(-111)-oriented monoclinic HfO₂ with a bare surface, band of the antisymmetric C-H stretch of CH3 bonded to Si (5 modes per cell) at the reacting site after the step SiMe3Cl → SiMe3* + Cl*, A_cell = 1.3 nm² | PBEsol (remark: not checked against measurements; the product may have lower forms) | infrared intensity (per cell, field normal to the surface) 4.1 km/mol
a-InGaZnO₄ with 6.9 surface OH sites per nm², band of the rock of CH2 bonded to C and Zn (mixed with the rock of CH3 bonded to C; one mode per cell) at the reacting site before the step O-H* + O-ZnEt* → (O)2Zn* + C2H6 (earlier: ZnEt2 binds at O-H and loses Et as C2H6), A_cell = 1.2 nm² | PBEsol (remark: not checked against measurements; one small patch, and a learned potential made the glass; rough, from few k-points) | infrared intensity (per cell, summed over both in-plane directions) 31 km/mol
pristine Si(001)(2×1), band of the symmetric Sn-H stretch of SnH3 bonded to Ge (one mode per cell) at the reacting site after the step SnH4(g) → SnH3* + H* (at neighbouring atoms of two dimers in one row (bare Ge and bare Ge)), A_cell = 2.4 nm² | PBEsol (remark: not checked against measurements; the product may have lower forms) | infrared intensity (per cell, field normal to the surface) 32 km/mol
hydroxylated (-111)-oriented monoclinic ZrO₂ surface with 4.5 × 10¹⁴ bridging OH/cm², band of the Hf-O stretch of O bonded to Hf and Zr (one mode per cell) at the reacting site before the step O-HfCl3* + H2O → O-HfCl2(OH)* + HCl (earlier: HfCl4 binds at O-H and loses Cl as HCl), A_cell = 1.3 nm² | PBEsol (remark: not checked against measurements; rough, from few k-points) | infrared intensity (per cell, summed over both in-plane directions) 570 km/mol
(101) surface of α-cristobalite SiO₂ with 4.9 Q³ silanols/nm², band of the rock of CH3 bonded to C (mixed with the N-C stretch of CH2 bonded to C and N; C-C stretch of CH3 bonded to C; the 2nd highest in wavenumber of 3 such; one mode per cell) at the reacting site after the step O-H* + Hf(NEtMe)4 → O-Hf(NEtMe)3* + HNEtMe, A_cell = 1.6 nm² | rev-vdW-DF2 (remark: not checked against measurements; the product may have lower forms) | infrared intensity (per cell, field normal to the surface) 6.3 km/mol
Mo(110) bearing 0.5 ML O at threefold hollow sites in a (2×1) arrangement, band of the rock of CH3 bonded to Si (the highest in wavenumber of 3 such; 3 modes per cell) at the reacting site after the step SiMe3(NMe2) → SiMe3* + NMe2*, A_cell = 1.1 nm² | r2SCAN+rVV10 (remark: not checked against measurements; the product may have lower forms) | infrared intensity (per cell, field normal to the surface) 64 km/mol
AlN(10-10) passivated with one NH₂ group on every outermost Al and one H atom on every outermost N, band of the Al-N stretch of NH2 bonded to Al (mixed with the rock of NH2 bonded to Al; motion of the slab's own bonds; 5 modes per cell) at the reacting site after the step N-H* + MoO2Cl2 → N-MoO2Cl* + HCl, A_cell = 0.9 nm² | PBEsol (remark: not checked against measurements; the product may have lower forms; rough, from few k-points) | infrared intensity (per cell, summed over both in-plane directions) 170 km/mol
Ru(0001) surface with a (2×2) overlayer of O in hcp hollows at 0.25 ML coverage, band of the antisymmetric deformation of CH3 bonded to Ru (2 modes per cell) at the reacting site after the step Pt(MeCp)Me3 → Pt(MeCp)Me2* + Me*, A_cell = 1.0 nm² | r2SCAN+rVV10 (remark: not checked against measurements; the product may have lower forms) | infrared intensity (per cell, field normal to the surface) 0.0 km/mol
pristine (0001) face of beta-Si₃N₄, band of the N-C stretch of CH2 bonded to C and N (mixed with the N-C stretch of CH3 bonded to N; the highest in wavenumber of 4 such; one mode per cell) at the reacting site after the step Hf(NEtMe)4 → Hf(NEtMe)3* + NEtMe*, A_cell = 1.5 nm² | PBEsol (remark: not checked against measurements; the product may have lower forms; rough, from few k-points) | infrared intensity (per cell, summed over both in-plane directions) 94 km/mol
Ir(111), with a quarter layer of O in fcc hollows (2×2), band of the bend of CH bonded to two C and Ru (mixed with the skeletal bend at CH bonded to two C and Ru; the 6th highest in wavenumber of 7 such; 11 modes per cell) at the reacting site after the step RuCp2 → C10H9Ru* + H* (RuCp2 dissociates at a C-H bond of a ring), 1.0 nm² cell | r2SCAN+rVV10 (remark: not checked against measurements; the product may have lower forms) | infrared intensity (per cell, field normal to the surface) 12 km/mol
bare W(110), band of the Mo-O stretch of O bonded to Mo and W (mixed with the W-O stretch of O bonded to Mo and W; one mode per cell) at the reacting site after the step MoO2Cl2 → MoO2Cl* + Cl*, 1.1 nm² cell | PBEsol (remark: not checked against measurements; the product may have lower forms) | infrared intensity (per cell, field normal to the surface) 2.6 km/mol
OH-terminated α-Al₂O₃(0001) with 15.3 bridging OH nm⁻², band of the Mo-F stretch of F bonded to Mo (the higher in wavenumber of 2 such; one mode per cell) at the reacting site before the step O-H* + O-MoF5* → (O)2MoF4* + HF (earlier: MoF6 binds at O-H and loses F as HF), A_cell = 1.4 nm² | rev-vdW-DF2 (remark: not checked against measurements) | infrared intensity (per cell, field normal to the surface) 78 km/mol
GaAs(110) passivated with one OH group on every outermost Ga and one H atom on every outermost As, band of the bend of AsH bonded to three Ga (12 modes per cell), A_cell = 1.4 nm² | rev-vdW-DF2 (remark: not checked against measurements) | infrared intensity (per cell, field normal to the surface) 1.8 km/mol
clean InP(110), band of the Mo-P stretch of P bonded to three In and Mo (mixed with the motion of the slab's own bonds; one mode per cell) at the reacting site after the step MoO2Cl2 → MoO2Cl* + Cl*, A_cell = 1.5 nm² | r2SCAN+rVV10 (remark: not checked against measurements; the product may have lower forms) | infrared intensity (per cell, field normal to the surface) 5.8 km/mol
hydroxylated hexagonal La₂O₃(0001) surface with 10.0 OH/nm², band of the O-H stretch of weakly hydrogen-bonded OH bonded to three La (the higher in wavenumber of 2 such; one mode per cell) at the reacting site before the step O-H* + O-HfCl3* → (O)2HfCl2* + HCl (earlier: HfCl4 binds at O-H and loses Cl as HCl), A_cell = 1.2 nm² | PBEsol (remark: not checked against measurements; one of several forms of this termination; rough, from few k-points) | infrared intensity (per cell, summed over both in-plane directions) 290 km/mol